{"formula": "zero-bias MIM junction of FE HfO2(111) (Pca2_1) with Ru(0001) on both sides", "case": "10 cation planes thick, hcp Ru strained to fit the film, abrupt single-domain model, polarization counted from cubic fluorite", "xc": "LDA on r2SCAN+rVV10 geometries", "remark": "the same calculation in r2SCAN+rVV10 missed its lab check; includes any change in the interface's bonding", "change in the electron barrier on polarization switching (pointing away from the electrode minus toward it) [eV]": -0.24}